DFT-PBEsol gives Sc2CoIn in P4/mmm (-1.5% biaxial strain in the (100) plane) (remark: without LO-TO splitting) a highest-frequency Γ mode without LO–TO splitting of 265 cm⁻¹.
DFT-HSE06 gives LaYO3 in P21/m a calculated smallest direct gap of 4.314 eV.
SevenNet-0 (machine-learned potential) gives Cu2ZnIn2Se4S in Cm a formation energy per atom of -0.50 eV/atom.
AM05 gives TaZr4TiN6 in P4mm a DOS within ~0.4 eV of E_F of 0.371 states/eV per atom.